Compound & Case & Method & Remark & ΔBE of Zn 2p3/2 vs. 2-fold C-coordinated Zn in gas-phase Zn(C2H5)2 [eV] \\
\hline
sphalerite-type ZnS(110) with one H$_2$S for each top-layer Zn, one third of them dissociated into SH and H & Zn atom (in C2H5Zn; bonded to C, and to 3 S of the surface) of the adsorbed product of the step S-H* + ZnEt2 → S-ZnEt* + C2H6, adsorbed at an areal density of 0.82/nm² & HSE06 ΔSCF on r2SCAN+rVV10 geometries & not checked against measurements; the surface is metastable, as it has a lower form; the product may have lower forms & -2.49 \\